First-principles data

CTe2 (carbon ditelluride) (Pbcn), at 1.5 GPa
functional: PET-OMat-S+D3(BJ) (machine-learned potential)
remark: without LO-TO splitting
highest Γ-point phonon frequency: 1020 cm^-1